First-principles data

[DFT-PBE] ordered In0.25Al0.125Ga0.625 (Fmmm), Hg substituting for Ga (12-fold site), with 5% mercury: D(E) averaged from about 0.4 eV below to about 0.4 eV above E_F = 0.405 states/eV per atom
[WC] Ga4AlB3N4As4 (P3m1): D(E) averaged from about 0.4 eV below to about 0.4 eV above E_F = 0.063 states/eV per atom
[DFT (LDA)] CuNiZn2 (P4/mmm): D(E) averaged from about 0.4 eV below to about 0.4 eV above E_F = 0.400 states/eV per atom
[DFT (LDA)] TiN (titanium mononitride), Sn substituting for Ti, 1 of 16 replaced: D(E) averaged from about 0.4 eV below to about 0.4 eV above E_F = 0.384 states/eV per atom
[DFT-PBEsol] Ag3O4 (P21/c) (remark: doubtful): D(E) averaged from about 0.4 eV below to about 0.4 eV above E_F = 0.412 states/eV per atom
[PBE+D3(BJ)] BeGePAs (R3m), neutral vacancy on the As sublattice, simulation box of 28 atoms: D(E) averaged from about 0.4 eV below to about 0.4 eV above E_F = 0.137 states/eV per atom
[DFT (r2SCAN)] Ti5TaAl2C4 (P3m1), Zn substituting for Al (next to 6 Al, 3 Ta and 3 Ti), with 25% zinc: D(E) averaged from about 0.4 eV below to about 0.4 eV above E_F = 0.324 states/eV per atom
[DFT-PBE] ordered Ta0.5Nb0.5N (Pmm2), C substituting for N (next to 4 Nb and 2 Ta), with 6.25% carbon (remark: doubtful): D(E) averaged from about 0.4 eV below to about 0.4 eV above E_F = 0.171 states/eV per atom
[r2SCAN+SOC] ordered Ta0.5Nb0.5C (P-6m2), W substituting for Nb, 1 of 8 replaced: D(E) averaged from about 0.4 eV below to about 0.4 eV above E_F = 0.380 states/eV per atom
[DFT (LDA)] ordered PtS0.5SeTe0.5 (Pm): D(E) averaged from about 0.4 eV below to about 0.4 eV above E_F = 0.307 states/eV per atom
[WC] HfZrN2 (C2/m), O substituting for N (next to 2 Hf and 4 Zr), 25% O: D(E) averaged from about 0.4 eV below to about 0.4 eV above E_F = 0.344 states/eV per atom
[LDA+SOC] NbMo3S3Se5 (Pm) (remark: doubtful): D(E) averaged from about 0.4 eV below to about 0.4 eV above E_F = 0.265 states/eV per atom